DFT results

HSE06 predicts that TiCoCl6 (R-3) has a computed band gap of 2.90 eV.